Calculated properties

| Compound | Space group | System | Method | Remark | Result |
|---|---|---|---|---|---|
| (110) fluorite-type Al2Cu surface | - | 6.1-Å-thick slab | DFT (PBE) | - | average nearest-neighbor distance ⟨dNN⟩ 2.503 Å; film thickness (nucleus to nucleus) 4.115 Å; closest atom–atom distance 2.501 Å |
| (010) LaY3O6 surface | Cm | 5.5-Å-thick slab | DFT (PBEsol) | - | average nearest-neighbor distance ⟨dNN⟩ 2.171 Å; film thickness (nucleus to nucleus) 4.311 Å; closest atom–atom distance 2.066 Å |
| (11-20) ScAlO3 surface | R3m | 9.6-Å-thick slab | DFT (PBEsol) | - | average nearest-neighbor distance ⟨dNN⟩ 1.874 Å; film thickness (nucleus to nucleus) 9.271 Å; closest atom–atom distance 1.748 Å |
| (100) alpha-WP2 surface | - | 3.7-Å-thick slab | DFT (PBEsol) | - | average nearest-neighbor distance ⟨dNN⟩ 2.421 Å; film thickness (nucleus to nucleus) 1.911 Å; closest atom–atom distance 2.415 Å |
| (0001) hcp Ru surface | - | 17.2-Å-thick slab | DFT (PBE) | - | average nearest-neighbor distance ⟨dNN⟩ 2.629 Å; film thickness (nucleus to nucleus) 14.91 Å; closest atom–atom distance 2.597 Å |
| HfSn4S10 | C2/m | 2D slab, 2L | PBE+D3(BJ) | doubtful: the k-mesh, or the interpolation on it, may be too coarse | average nearest-neighbor distance ⟨dNN⟩ 2.566 Å; geometric thickness (center to center of the outermost atoms) 8.790 Å; mean interlayer spacing ⟨d⟩ 5.773 Å |
| (11-20) CoPd surface | R-3m | 5.3-Å-thick slab | DFT (PBEsol) | - | average nearest-neighbor distance ⟨dNN⟩ 2.432 Å; film thickness (nucleus to nucleus) 4.045 Å; closest atom–atom distance 2.342 Å |
| (110) NaC surface | I4_1/acd | 9.6-Å-thick slab | DFT (PBE) | - | average nearest-neighbor distance ⟨dNN⟩ 1.900 Å; film thickness (nucleus to nucleus) 8.085 Å; closest atom–atom distance 1.262 Å |
| CdSn3O4 | Amm2 | 2D slab, 1-layer-thick film | PBE+D3(BJ) | - | average nearest-neighbor distance ⟨dNN⟩ 2.189 Å; geometric thickness (center to center of the outermost atoms) 2.301 Å; a-axis length 4.234 Å; b lattice parameter 7.303 Å |
| (010) Ta3CN2 surface | Amm2 | 9.2-Å-thick slab | DFT (PBEsol) | - | average nearest-neighbor distance ⟨dNN⟩ 2.047 Å; film thickness (nucleus to nucleus) 8.186 Å; closest atom–atom distance 1.981 Å |
| (001) TiSiGe surface | P2/c | 6.0-Å-thick slab | DFT (PBEsol) | - | average nearest-neighbor distance ⟨dNN⟩ 2.501 Å; film thickness (nucleus to nucleus) 5.172 Å; closest atom–atom distance 2.445 Å |
| (100) PtNiSi2 surface | Pmn2_1 | 6.9-Å-thick slab | DFT-LDA | - | average nearest-neighbor distance ⟨dNN⟩ 2.287 Å; film thickness (nucleus to nucleus) 5.226 Å; closest atom–atom distance 2.211 Å |
| (11-20) Sn2Si3C4Ge surface | R3m | 6.8-Å-thick slab | DFT (PBEsol) | - | average nearest-neighbor distance ⟨dNN⟩ 1.980 Å; film thickness (nucleus to nucleus) 6.692 Å; closest atom–atom distance 1.800 Å |
| orthorhombic NiGe | Pnma | (010) surface, 7.0 Å film | DFT (PBE) | - | average nearest-neighbor distance ⟨dNN⟩ 2.347 Å; film thickness (nucleus to nucleus) 5.246 Å; closest atom–atom distance 2.333 Å |
| (010) In3PAs2 surface | Imm2 | 19.2-Å-thick slab | DFT (PBEsol) | - | average nearest-neighbor distance ⟨dNN⟩ 2.571 Å; film thickness (nucleus to nucleus) 17.53 Å; closest atom–atom distance 2.519 Å |
| NbWSe3S | Cm | 2D slab, 1-layer-thick film | PBE+D3(BJ) | - | average nearest-neighbor distance ⟨dNN⟩ 2.493 Å; geometric thickness (center to center of the outermost atoms) 3.416 Å; a-axis length 6.654 Å; b lattice parameter 11.56 Å |
| Ni4As3Bi | Imm2 | (100) surface, 7.3 Å film | DFT (PBEsol) | - | average nearest-neighbor distance ⟨dNN⟩ 2.336 Å; film thickness (nucleus to nucleus) 5.921 Å; closest atom–atom distance 2.244 Å |
| FeNi2 | I4/mmm | (110) surface, 7.1 Å film | DFT (PBE) | - | average nearest-neighbor distance ⟨dNN⟩ 2.461 Å; film thickness (nucleus to nucleus) 5.351 Å; closest atom–atom distance 2.454 Å |
| (100) TiNbO4 surface | I-4m2 | 7.9-Å-thick slab | DFT (PBE) | - | average nearest-neighbor distance ⟨dNN⟩ 1.892 Å; film thickness (nucleus to nucleus) 6.250 Å; closest atom–atom distance 1.806 Å |
| Al4P2AsSb | Cm | (010) surface, 4.1 Å film | DFT (PBE) | - | average nearest-neighbor distance ⟨dNN⟩ 2.370 Å; film thickness (nucleus to nucleus) 3.220 Å; closest atom–atom distance 2.306 Å |
| rutile VO2 | P42/mnm | (001) surface, 4.2 Å film | r2SCAN meta-GGA | - | average nearest-neighbor distance ⟨dNN⟩ 1.794 Å; film thickness (nucleus to nucleus) 2.768 Å; closest atom–atom distance 1.781 Å |
| (010) Be2CdZnTe3Se surface | Cm | 4.1-Å-thick slab | DFT (PBEsol) | - | average nearest-neighbor distance ⟨dNN⟩ 2.334 Å; film thickness (nucleus to nucleus) 3.080 Å; closest atom–atom distance 2.151 Å |
| (11-20) L11 PtCu surface | R-3m | 8.2-Å-thick slab | DFT (PBE) | - | average nearest-neighbor distance ⟨dNN⟩ 2.613 Å; film thickness (nucleus to nucleus) 6.681 Å; closest atom–atom distance 2.591 Å |
| (11-20) PbSnSe2 surface | R-3m | 6.4-Å-thick slab | DFT (PBEsol) | - | average nearest-neighbor distance ⟨dNN⟩ 2.885 Å; film thickness (nucleus to nucleus) 4.077 Å; closest atom–atom distance 2.828 Å |